Simulation summary

At the OrbMol (a learned potential, on PBE0 structures) level, the formation of H₃Si–BCl–GeH₃ from BCl and H₃Si–GeH₃ by insertion shows a barrier to insertion of 52.45 kJ mol⁻¹, a ΔE_r of -207.83 kJ mol⁻¹ and an E_T − E_S of the attacking species of 203.64 kJ mol⁻¹. At the CCSD(T) (PySCF, jul-cc-pV(D+d)Z) level, the formation of H₃Sn–SnH(OH)–NH₂ from SnH(OH) and H₃Sn–NH₂ by insertion shows a barrier to insertion of 8.91 kJ mol⁻¹ and a ΔE_r of -76.46 kJ mol⁻¹. According to OrbMol (a learned potential, on PBE0 structures), the reaction in which InH inserts into the bond between H₃CH₂Si and chlorine has a barrier to insertion of 84.01 kJ mol⁻¹ and a ΔE_r of -53.29 kJ mol⁻¹. According to ωB97M-V (PySCF), the reaction in which GaH inserts into the bond between ClH₂Si and fluorine has a barrier to insertion of 66.01 kJ mol⁻¹ and a ΔE_r of -20.20 kJ mol⁻¹.